Rb2Pt3Te4 [R-3m] was studied in r²SCAN, where its atomic volume equals 35.1 Å3/atom.